DFT results

Calculations on a Ge dangling bond bonded to two Si atoms and one Ge atom near the interface between SiO2 and fully relaxed Si0.75Ge0.25(001) (0.9 Å into the Si0.75Ge0.25 from interface 1, total charge 0, reaction: Ge• + H2O → Ge-OH + H) with r²SCAN (remark: one path at one site in one model; the released atom ends up bonded, not free; not checked against measurements) yield an activation barrier in the forward direction of 0.80 eV, a reverse barrier of 0.70 eV and a ΔE = E_final − E_initial of 0.10 eV.

With HISS, we obtain for a regular Si-O bond adjacent to the Al2O3/Si(001) interface (0.0 Å into the Si from interface 1, the upper (001) face of Si against Al2O3, total charge 0, reaction: Si-O + HF → Si-F + H-O) (remark: one path at one site in one model; not checked against measurements) an activation barrier in the forward direction of 2.53 eV, a reverse barrier of 1.09 eV and a ΔE = E_final − E_initial of 1.44 eV.

With RPBE, we obtain for a regular Ga-O bond near the interface of Al2O3 on Al0.25Ga0.75N(0001) (0.1 Å into the amorphous Al2O3 from interface 1, the Ga face, (0001), of Al0.25Ga0.75N against Al2O3, total charge 0, reaction: Ga-O + H2 → Ga-H + H-O) (remark: one path at one site in one model; not checked against measurements) an activation barrier in the forward direction of 1.15 eV, a reverse barrier of 0.50 eV and a ΔE = E_final − E_initial of 0.64 eV.

With r2SCAN+rVV10, we obtain for an intact Al–O bond near the interface between Al2O3 and 4H-SiC(0001) (1.3 Å into the amorphous Al2O3 from interface 1, the Si face, (0001), of 4H-SiC against Al2O3, total charge 0, reaction: Al-O + H2O → Al-OH + H-O) (remark: one path at one site in one model; an end point may not be fully relaxed; not checked against measurements) an activation barrier in the forward direction of 1.22 eV, a reverse barrier of 0.22 eV and a ΔE = E_final − E_initial of 1.00 eV.

Calculations on a regular Si-O bond adjacent to the SiO2/Si(001) interface (0.5 Å into the Si from interface 1, total charge 0, reaction: Si-O + H2O → Si-OH + H-O) with HSE (remark: one path at one site in one model; not checked against measurements) yield an activation barrier in the forward direction of 1.51 eV, a reverse barrier of 0.71 eV and a ΔE = E_final − E_initial of 0.80 eV.

With RPBE, we obtain for vacant O site near the junction of HfSiO4 with the (001) surface of Si (2.7 Å into the amorphous HfSiO4 from interface 1, the upper (001) face of Si against HfSiO4, total charge 0, reaction: the O vacancy + H2 → 2 H on its cations) (remark: one path at one site in one model; not checked against measurements) an activation barrier in the forward direction of 0.74 eV.

Calculations on an N DB with two Ga back bonds and one Al back bond near the SiO2/Al0.25Ga0.75N interfaces on the polar faces (0.8 Å into the Al0.25Ga0.75N from interface 2, the N face, (000-1), of Al0.25Ga0.75N against SiO2, total charge 0, reaction: N-H + H′2 → N-H′ + HH′) with HISS (remark: one path at one site in one model; not checked against measurements) yield an activation barrier in the forward direction of 2.38 eV, a reverse barrier of 2.38 eV and a ΔE = E_final − E_initial of 0.00 eV.

Calculations on a Ge dangling bond (backed by three Ge) near the interface of GeO2 on Ge(001) (1.5 Å into the Ge from interface 2, total charge 0, reaction: Ge-H + H2O → Ge-OH + H2) with RPBE (remark: one path at one site in one model; not checked against measurements) yield an activation barrier in the forward direction of 1.68 eV.

Calculations on a threefold-coordinated Si atom with one dangling bond and three O neighbours, near the interface between SiO2 and Si0.5Ge0.5(001) strained to the Si lattice (3.6 Å into the amorphous SiO2 from interface 2, total charge 0, reaction: Si-H + H′2 → Si-H′ + HH′) with RPBE (remark: one path at one site in one model; an end point may not be fully relaxed; the same calculation in HSE06 missed its lab check) yield an activation barrier in the forward direction of 2.18 eV.

Calculations on a Ge dangling-bond centre with two Ge and one Si neighbours near the interface of SiO2 and relaxed Si0.25Ge0.75(001) (0.5 Å into the Si0.25Ge0.75 from interface 2, total charge 0, reaction: Ge• + NH3 → Ge-NH2 + H) with HSE (remark: one path at one site in one model; the bonds that change differ from those named; the released atom ends up bonded, not free; an end point may not be fully relaxed; the reactants have a lower arrangement; not checked against measurements) yield an activation barrier in the forward direction of 1.09 eV and a ΔE = E_final − E_initial of 0.63 eV.

Calculations on a vacant N site close to the coherent, pseudomorphic Al0.25Ga0.75N/GaN(0001) interface (6.2 Å into the GaN from interface 2, the N face, (000-1), of GaN against Al0.25Ga0.75N, total charge +1, reaction: the N vacancy + H2 → 2 H on its cations) with HSE (remark: one path at one site in one model; not checked against measurements) yield an activation barrier in the forward direction of 0.17 eV, a reverse barrier of 1.92 eV and a ΔE = E_final − E_initial of -1.74 eV.

Calculations on an N dangling bond (backed by two Si) near the interface of Si3N4 on Si(001) (3.0 Å into the amorphous Si3N4 from interface 1, total charge 0, reaction: N-H → bare N + H on a nearby anion) with r²SCAN (remark: one path at one site in one model; not checked against measurements) yield an activation barrier in the forward direction of 1.95 eV, a reverse barrier of 1.12 eV and a ΔE = E_final − E_initial of 0.83 eV.

With r2SCAN+rVV10, we obtain for three-coordinated Ge defect (2 × Ge, 1 × O neighbors) near the interface of Ge(001) with HfO2 (0.4 Å into the Ge from interface 2, the lower (001) face of Ge against HfO2, total charge 0, reaction: Ge-H + H2O → Ge-OH + H2) (remark: one path at one site in one model; an end point may not be fully relaxed; may include a change elsewhere in the stack; more than one step, with one saddle converged; the path dips below its start; not checked against measurements) an activation barrier in the forward direction of 0.14 eV.

With r²SCAN, we obtain for a regular Si-N bond adjacent to the Si2N2O/Si(001) interface (2.2 Å into the amorphous Si2N2O from interface 1, total charge 0, reaction: Si-N + H2 → Si-H + H-N) (remark: one path at one site in one model; the top is that of the reactants' approach, before the bond breaks; not checked against measurements) an activation barrier in the forward direction of 0.85 eV and a reverse barrier of 1.68 eV.

Calculations on a near-interface oxygen vacancy in the a-Al2O3/SnO(001) stack (7.6 Å into the SnO from interface 1, total charge +1, reaction: H in the O vacancy → the vacancy + H on a nearby anion) with r2SCAN+rVV10 (remark: one path at one site in one model; not checked against measurements) yield an activation barrier in the forward direction of 1.71 eV, a reverse barrier of 0.59 eV and a ΔE = E_final − E_initial of 1.13 eV.

Calculations on a Sb_2O≡Ga• centre near the interface of Al2O3 on Ga-terminated GaSb(001) (0.2 Å into the GaSb from interface 1, the upper cation-terminated (001) face of GaSb against Al2O3, total charge 0, reaction: Ga• + HF → Ga-F + H) with r²SCAN (remark: one path at one site in one model; the released atom ends up bonded, not free; an end point may not be fully relaxed; the climb out of an intermediate well exceeds this barrier; a higher saddle may be missing; more than one step, with one saddle converged; the path dips below its start; the reactants have a lower arrangement; not checked against measurements) yield an activation barrier in the forward direction of 0.72 eV.